Computed values

PBE gives tetragonal NaBaInGa₂P₄ [P-42m] an E_form of -0.18 eV atom⁻¹.
EAM (force field) gives the (100) facet of monoclinic NiFe [C2/m] (4.1 Å slab) a γ_surf of 1.56 J/m².
PET-OMAD-S (machine-learned potential) gives orthorhombic In₄PAs₃ [Pmm2] a V/N of 27.5 Å^3/atom.
MACE-MPA-0 (machine-learned potential) gives Hf substituting for Ta (Hf(Ta)) in trigonal ZrTiTaN₃ [P3m1] (1 out of 4) a substitution energy of -1.64 eV.